Calculated properties

r2SCAN+rVV10 predicts that S2Se3Sn4 (C2/m) has a nearest-neighbour Sn–S distance of 2.68 Å and a nearest-neighbour Sn–Se distance of 2.82 Å.
r2SCAN predicts that Rh2ScZn (P4/mmm) has an electric field gradient (EFG) Vzz at scandium nuclei of -0.03 ×10²¹ V/m², an electric field gradient (EFG) Vzz at zinc nuclei of -0.54 ×10²¹ V/m², a Zn-site field-gradient asymmetry parameter of 0.00, a magnitude of CQ(Zn) of 1.58 MHz and a highest pure quadrupole resonance frequency of zinc of 0.475 MHz.